Calculations on V substituting for Nb (site 1 of 3) in Nb3MoAl2C2 (space group P3m1) (1 in 12) with MACE-MPA-0 (machine-learned potential) yield a ΔE$_{sub}$ of 0.2 eV.

Calculations on a substitutional Co impurity at the Pd site ($\mathrm{Co_{Pd}}$) (14-fold site) in Mg1 P2 Pd5 Y1 (space group P4/mmm) (1 out of 20) with DFT-HSE06 (remark: doubtful: it includes the strain energy of another functional's geometry) yield a ΔE$_{sub}$ of 1.1 eV.

With DFT-HSE06, we obtain for a substitutional As impurity at the Si site ($\mathrm{As_{Si}}$) (4-fold site) in La2 Rh4 Si3 Ti1 (space group C222) (1 out of 9) a ΔE$_{sub}$ of -0.3 eV.

With PET-MAD-S 1.6 (machine-learned potential), we obtain for a substitutional Pb impurity at the Ga site ($\mathrm{Pb_{Ga}}$) in ordered Zr$_{2}$Ga$_{0.5}$Al$_{0.5}$ (space group P4/mcc) (1 out of 4) a ΔE$_{sub}$ of 0.8 eV.

With r²SCAN+SOC, we obtain for a substitutional Pb impurity at the Al site ($\mathrm{Pb_{Al}}$) (site 7 of 7) in Al11 Ti5 (space group P4mm) (1 out of 22) a ΔE$_{sub}$ of 1.7 eV.

Calculations on a substitutional Pb impurity at the Si site ($\mathrm{Pb_{Si}}$) in thortveitite-type Y$_{2}$Si$_{2}$O$_{7}$ (1 out of 6) with DFT-HSE06 yield a ΔE$_{sub}$ of 8.3 eV.

With DFT-HSE06, we obtain for a substitutional Cl impurity at the S site ($\mathrm{Cl_{S}}$) (next to 3 Al and 1 Zn) in Al5 S8 Zn1 (space group F-43m) (1 out of 32) a ΔE$_{sub}$ of 0.9 eV.

With r²SCAN-L, we obtain for Br substituting for I (site 2 of 4) in RaI4 (space group P-1) (1 in 24) (remark: doubtful: it includes the strain energy of another functional's geometry) a ΔE$_{sub}$ of -0.4 eV.

With DFT (LDA), we obtain for a substitutional I impurity at the S site ($\mathrm{I_{S}}$) (site 7 of 8) in S8 Sn3 Ti1 (space group P3m1) (1 out of 24) (remark: doubtful: it includes the strain energy of another functional's geometry) a ΔE$_{sub}$ of 0.4 eV.

Calculations on a substitutional Br impurity at the S site ($\mathrm{Br_{S}}$) (site 1 of 3) in Be1 La3 Lu1 S7 (space group P6$_{3}$) (1 out of 14) with PET-OMat-S+D3(BJ) (machine-learned potential) yield a ΔE$_{sub}$ of 0.2 eV.

Calculations on a substitutional Lu impurity at the La site ($\mathrm{Lu_{La}}$) in orthorhombic LaInO$_{3}$ (1 out of 8) with DFT-r2SCAN yield a ΔE$_{sub}$ of 0.4 eV.

With r²SCAN+rVV10, we obtain for a substitutional Ti impurity at the Nb site ($\mathrm{Ti_{Nb}}$) (site 1 of 3) in C2 N4 Nb5 W1 (space group Imm2) (1 out of 10) a ΔE$_{sub}$ of -0.2 eV.

Calculations on a substitutional S impurity at the O site ($\mathrm{S_{O}}$) (site 1 of 3) in Cr1 F1 O4 Y1 (space group C2/m) (1 out of 16) with DFT-PBEsol yield a ΔE$_{sub}$ of 2.9 eV.

With r²SCAN+rVV10, we obtain for a substitutional Sb impurity at the Te site ($\mathrm{Sb_{Te}}$) (site 1 of 3) in Mo1 S1 Te3 W1 (space group Cm) (1 out of 12) a ΔE$_{sub}$ of 1.2 eV.

Calculations on Sb substituting for Cu in CaCu2O3 (space group Pmmn) (1 in 16) with SevenNet-0 (machine-learned potential) yield a ΔE$_{sub}$ of -0.9 eV.

Calculations on a substitutional O impurity at the N site ($\mathrm{O_{N}}$) (next to 1 Al and 3 Ga) in Al1 Ga3 N2 P2 (space group P3m1) (1 out of 8) with DFT-r2SCAN yield a ΔE$_{sub}$ of -1.7 eV.

With AM05, we obtain for a substitutional Al impurity at the Sn site ($\mathrm{Al_{Sn}}$) in Ge2 Mn3 Sn1 (space group P6/mmm) (1 out of 6) (remark: doubtful: it includes the strain energy of another functional's geometry) a ΔE$_{sub}$ of 0.2 eV.

With DFT-HSE06, we obtain for Ba substituting for Ca in SrCaPd4Sn2 (space group P-6m2) (1 in 4) (remark: doubtful: it includes the strain energy of another functional's geometry) a ΔE$_{sub}$ of 0.4 eV.

Calculations on a substitutional Sn impurity at the Mo site ($\mathrm{Sn_{Mo}}$) in Mg1 Mo1 N2 (space group P6$_{3}$/mmc) (1 out of 8) with DFT (LDA) yield a ΔE$_{sub}$ of 6.4 eV.

With DFT (LDA), we obtain for a substitutional As impurity at the S site ($\mathrm{As_{S}}$) in Ag2 Hg1 S2 Se2 Sn1 (space group C2) (1 out of 8) (remark: doubtful: it includes the strain energy of another functional's geometry) a ΔE$_{sub}$ of 1.1 eV.

With DFT-HSE06, we obtain for a substitutional As impurity at the Sn site ($\mathrm{As_{Sn}}$) in rutile SnO$_{2}$ (1 out of 8) (remark: doubtful: it includes the strain energy of another functional's geometry) a ΔE$_{sub}$ of 3.2 eV.

With r²SCAN-L, we obtain for a substitutional Bi impurity at the Sn site ($\mathrm{Bi_{Sn}}$) in Rh3 Sn1 (space group I4/mmm) (1 out of 8) (remark: doubtful: it includes the strain energy of another functional's geometry) a ΔE$_{sub}$ of 1.3 eV.

With DFT (LDA), we obtain for a substitutional Rh impurity at the Ti site ($\mathrm{Rh_{Ti}}$) in AlB2-type TiB$_{2}$ (space group P6/mmm) (1 out of 8) (remark: doubtful: it includes the strain energy of another functional's geometry) a ΔE$_{sub}$ of 4.2 eV.

With PET-OMat-S (machine-learned potential), we obtain for a substitutional Ag impurity at the Sn site ($\mathrm{Ag_{Sn}}$) (site 1 of 2) in Ba1 Se4 Sn2 Sr1 (space group P2/m) (1 out of 8) a ΔE$_{sub}$ of 0.7 eV.

Calculations on a substitutional Ru impurity at the Fe site ($\mathrm{Ru_{Fe}}$) in Co1 Fe3 Nb2 (space group R-3m) (1 out of 12) with vdW-DF2 (remark: doubtful: it includes the strain energy of another functional's geometry) yield a ΔE$_{sub}$ of -0.1 eV.

Calculations on a substitutional Cu impurity at the Ag site ($\mathrm{Cu_{Ag}}$) in Ag1 Ca2 Pd2 (space group C2/m) (1 out of 6) with PET-OMat-S (machine-learned potential) yield a ΔE$_{sub}$ of 0.2 eV.

Calculations on a substitutional Pb impurity at the Zr site ($\mathrm{Pb_{Zr}}$) (17-fold site) in Ga3 O1 Zr5 (space group P6$_{3}$/mcm) (1 out of 20) with SOGGA (remark: doubtful: it includes the strain energy of another functional's geometry) yield a ΔE$_{sub}$ of 2.2 eV.

Calculations on a substitutional Pb impurity at the Sc site ($\mathrm{Pb_{Sc}}$) in wolframite-type ScNbO$_{4}$ (1 out of 4) with DFT-HSE06 (remark: doubtful: it includes the strain energy of another functional's geometry) yield a ΔE$_{sub}$ of 8.5 eV.

Calculations on a substitutional Zr impurity at the Hf site ($\mathrm{Zr_{Hf}}$) in Hf1 N1 Ta2 (space group P4/nmm) (1 out of 8) with BEEF-vdW (remark: doubtful: it includes the strain energy of another functional's geometry) yield a ΔE$_{sub}$ of -0.1 eV.

Calculations on Tl substituting for Al in Zr3In2Al (space group P4/mmm) (1 in 4) with PET-OMat-S (machine-learned potential) yield a ΔE$_{sub}$ of 1.0 eV.

Calculations on a substitutional N impurity at the O site ($\mathrm{N_{O}}$) (site 1 of 2) in Fe1 Mn2 Mo1 O6 (space group R3) (1 out of 24) with DFT-PBEsol yield a ΔE$_{sub}$ of 2.0 eV.

With DFT-HSE06, we obtain for Sb substituting for In in Pd3In (space group Pm-3m) (1 in 8) a ΔE$_{sub}$ of -0.2 eV.